[rev-vdW-DF2] Mo(CH3NCH2) adsorbate on the Si termination of hexagonal MoSi2(10-11): nearest surface Si distance from adsorbate Mo = 2.36 Å, shortest bond between an Mo atom of the adsorbate and an Mo atom of the surface = 2.67 Å, nearest surface Si distance from adsorbate C = 1.95 Å, max. C-H bond length (adsorbate) = 1.11 Å, molybdenum–nitrogen bond length in the adsorbate = 1.97 Å, carbon–nitrogen bond length in the adsorbate = 1.46 Å